Computed values

Sn3GeSSe7 (P3m1), neutral S-on-Sn antisite (site 3 of 3), 48-atom cell, from the pure elements | SCAN+rVV10 (remark: doubtful: it includes the strain energy of another functional's geometry) | defect formation energy 2.30 eV
Fe3C (P6322), neutral Fe vacancy, 24-atom cell, C-rich | r2SCAN meta-GGA | defect formation energy 1.90 eV
ZrTi3CrC5 (R3m), neutral Ti-on-Cr antisite, 40-atom cell, from the pure elements | r2SCAN meta-GGA | defect formation energy -3.45 eV
Pd8AgZn2 (C2/m), neutral Ag-on-Pd antisite (site 1 of 4), 33-atom cell, from the pure elements | SOGGA (remark: doubtful: it includes the strain energy of another functional's geometry) | defect formation energy 0.04 eV
Cu₂GeTe₃ (P1), neutral Te on the Ge site (TeGe) (site 1 of 4), 24-atom supercell, referenced to the pure elements | r2SCAN meta-GGA | defect formation energy 1.13 eV
Ca₂Au₈Sn (P1̄), neutral native Ca interstitial (Caᵢ), 33-atom supercell, referenced to the pure elements | DFT (PBEsol) (remark: doubtful: the cell, or its vacuum, may be too small for this result) | defect formation energy -0.82 eV
Ta₂NbW₅ (Pmm2), neutral W on the Ta site (WTa) (12-fold site), 32-atom supercell, referenced to the pure elements | r2SCAN meta-GGA | defect formation energy -0.11 eV
MgZr3 (P4/mmm), neutral Zr vacancy (next to 4 Mg and 8 Zr), 36-atom cell, Mg-rich | rSCAN (remark: doubtful: it includes the strain energy of another functional's geometry) | defect formation energy 2.00 eV
Y₂AuZn (P4/mmm), neutral Au on the Zn site (AuZn), 32-atom supercell, referenced to the pure elements | DFT (PBEsol) | defect formation energy -0.99 eV
WMo₅Ir₄Pt₂ (Pmm2), neutral Pt on the Mo site (PtMo) (site 3 of 5), 48-atom supercell, referenced to the pure elements | HSE06 hybrid DFT (remark: doubtful: it includes the strain energy of another functional's geometry) | defect formation energy -0.01 eV
Ba₂Pt₄Ga₃Sb (C222), neutral Ga vacancy defect (VGa) (4-fold site), 30-atom supercell, referenced to the pure elements | rMS-RPBEl (remark: doubtful: it includes the strain energy of another functional's geometry) | defect formation energy 1.24 eV
Mg₂Cd₃S₄Te (R3m), neutral Cd on the Mg site (CdMg) (next to 1 S and 3 Te), 40-atom supercell, referenced to the pure elements | r2SCAN meta-GGA | defect formation energy 1.24 eV
MgTi₄O₈ (I4̄m2), neutral O vacancy defect (VO) (3-fold site), 26-atom supercell, referenced to the pure elements | vdW-DF2 (remark: doubtful: it includes the strain energy of another functional's geometry) | defect formation energy 5.95 eV
GaAl₂BAs₄ (Pmm2), neutral B vacancy defect (VB), 64-atom supercell, referenced to the pure elements | MACE-MPA-0 (machine-learned potential) | defect formation energy 0.40 eV
IrZnGa₄ (I4/mcm), neutral Ga on the Ir site (GaIr), 24-atom supercell, referenced to the pure elements | PET-OMat-S (machine-learned potential) | defect formation energy 1.63 eV
In3AsSb2 (Cm), neutral Sb interstitial, 24-atom cell, from the pure elements | PET-OMat-S (machine-learned potential) | defect formation energy 1.21 eV
AuAg₁₄Zn (Amm2), neutral Zn on the Ag site (ZnAg) (site 1 of 7), 32-atom supercell, referenced to the pure elements | DFT (PBEsol) | defect formation energy -0.16 eV
CsCu₂Cl₂I (P2₁/m), neutral native Cl interstitial (Clᵢ), 24-atom supercell, referenced to the pure elements | r2SCAN+D3(BJ) (remark: doubtful: it includes the strain energy of another functional's geometry) | defect formation energy -0.17 eV
InAl₄PAs₄ (Imm2), neutral P on the In site (PIn), 50-atom supercell, referenced to the pure elements | optB88-vdW (remark: doubtful: it includes the strain energy of another functional's geometry) | defect formation energy 1.83 eV
WMo₃S₇Se (Cm), neutral S vacancy defect (VS) (site 6 of 7), 24-atom supercell, referenced to the pure elements | optB88-vdW (remark: doubtful: it includes the strain energy of another functional's geometry) | defect formation energy 3.41 eV
In3SbSe2 (I4/mmm), neutral In-on-Se antisite, 30-atom cell, from the pure elements | MACE-MPA-0 (machine-learned potential) | defect formation energy 1.08 eV
AgMnTiS₄ (Imma), neutral Ti on the Mn site (TiMn), 28-atom supercell, referenced to the pure elements | DFT (PBEsol) | defect formation energy -2.29 eV
GaAl2AsSb2 (Cm), neutral Sb-on-Al antisite (next to 1 As and 3 Sb), 36-atom cell, from the pure elements | r2SCAN meta-GGA | defect formation energy 2.35 eV
Sn₃Ge₉Si₂ (P1), neutral Ge vacancy defect (VGe) (site 4 of 9), 28-atom supercell, referenced to the pure elements | TPSS (remark: doubtful: it includes the strain energy of another functional's geometry) | defect formation energy 1.56 eV